{"formula": "Rb2NaInSb2", "sg": "Ibam", "xc": "r²SCAN+rVV10", "band centre from the valence band top (filled shells, Sb 5s) [eV]": -8.27, "electrons per atom (filled shells, Sb 5p)": 4.2, "band centre from the valence band top (filled shells, Sb 5p) [eV]": -1.27}
{"formula": "yttrium magnesium sulfide (Y6MgS8)", "sg": "Fm-3m", "xc": "r²SCAN", "shear modulus [GPa]": 53.1, "Young's modulus [GPa]": 132, "Poisson ratio": 0.25, "density [g/cm³]": 4.07, "hydrostatic bulk modulus [GPa]": 87.0, "universal anisotropy index": 1.0}